DFT results

| Compound | Space group | Case | experiment | Method | Remark | Result |
|---|---|---|---|---|---|---|
| rhombohedral Ru (ruthenium) | R-3m, no. 166 | (0001) face, 4.3 Å film | Ru (hcp, P63/mmc): work function = 5.4 eV (single crystal, (0001) face) | GGA-PBEsol | - | work function 5.15 eV |
| tetragonal Al₅CuPtCo(1 1 0) surface | P4mm, no. 99 | 6.0 Å film | - | GGA-PBEsol | - | surface energy 1.54 J/m2 |
| GaB2As2Sb | Imm2 | (100) surface, 7.1 Å film | - | mBEEF | doubtful: it includes the strain energy of another functional's geometry | surface energy 0.65 J/m2 |
| orthorhombic NiPt₅Ge₃(0 1 0) surface | Amm2, no. 38 | 11.5 Å film | - | WC | doubtful: it includes the strain energy of another functional's geometry | surface energy 1.53 J/m2 |
| C14 Ni₃Nb₂Si | - | neutral niobium vacancy, 36-atom cell | - | GGA-PBEsol | - | density of states within about 0.4 eV of the Fermi level 1.096 states/eV per atom |
| cubic Pt₃Ir | Pm-3m, no. 221 | - | - | PET-OMat-S (machine-learned potential) | - | volume 15.4 Å³/atom |
| cubic CuCo₄Ta | F-43m, no. 216 | neutral cobalt vacancy, 24-atom cell | - | GGA-PBEsol | - | density of states within about 0.4 eV of the Fermi level 1.203 states/eV per atom; spin polarisation near the Fermi level -41.31 %; net spin moment of the cell 11.41 μB; largest spin moment on one atom 0.909 μB |
| trigonal CrTaN | P31m, no. 157 | carbon replacing nitrogen (site 2 of 2), 1 in 9 | - | rev-vdW-DF2 | doubtful: it includes the strain energy of another functional's geometry | substitution energy 1.11 eV |
| tetragonal Cu₂PdHf₂ | P4/mbm, no. 127 | - | - | GGA-PBEsol | - | bulk modulus 161 GPa |
| hexagonal iron germanide | P6/mmm, no. 191 | rhenium replacing germanium (site 2 of 2), 1 in 18 | - | r²SCAN | - | density of states within about 0.4 eV of the Fermi level 0.579 states/eV per atom; spin polarisation near the Fermi level -11.17 %; net spin moment of the cell 36.47 μB; largest spin moment on one atom 2.162 μB |
| monoclinic Nb₄Ta₂As₃P₃ | Cm, no. 8 | neutral tantalum vacancy (next to 2 As and 4 P), 36-atom cell | - | r²SCAN | - | mean outward shift of the defect site's first shell of neighbours -0.006 Å; largest shift of a host atom 0.095 Å |
| rhombohedral AlCr₃Mn₂S₈ | R-3m, no. 166 | neutral antisite manganese on the chromium sublattice, 28-atom cell | - | M08-SO | - | calculated widest gap near the Fermi level 0.996 eV; calculated gap between filled and empty levels 0.000 eV; net spin moment of the cell 1 μB; largest spin moment on one atom 4.550 μB |
| hexagonal Al₃CuIn₃Ge₂ | P-62m, no. 189 | - | - | HSE12s | - | volume 19.5 Å³/atom |
| tetragonal FeDySi | P4/nmm, no. 129 | - | - | PBEsol+DMFT | 4f levels left out | calculated band gap 0.00 eV |
| tetragonal Co₄LaCaGe₄ | P4/mmm, no. 123 | - | - | GGA-PBEsol | - | lowest optical phonon at the zone centre (negative if imaginary) 90.65 cm⁻¹ |
| Au5In2Sb2 | P-3m1 | - | - | GGA-PBEsol | - | volume 21.9 Å³/atom |